First-principles data

Task: estimate the PW91 result for NbP (P-6m2).
Answer: density of states within about 0.2 eV of the Fermi energy 0.292 states/eV per atom and mean magnitude of the group velocity on the Fermi surface 2.988 10⁵ m/s

Task: estimate the PBE+D3(BJ) result for PbCdS2 (P-6m2) (remark: doubtful).
Answer: density of states within about 0.2 eV of the Fermi energy 0.216 states/eV per atom